- MoSeTe in No. 187: PBE+D3(BJ) lowest zone-centre optic mode frequency (negative when imaginary) 31.68 cm⁻¹
- InTlGeCl3I3 in No. 160, ε_biax = -3% in the (0001) plane: rev-vdW-DF2 strain perpendicular to the (0001) plane 1.543 %
- NbPb2AlO6 in No. 25: SevenNet-l3i5 (machine-learned potential) (remark: without LO-TO splitting) ω_max(Γ) 678 cm⁻¹
- KLiTe in P4/nmm, -1.5% biaxial strain in the (001) plane: DFT (PBEsol) theoretical minimum direct energy gap 2.476 eV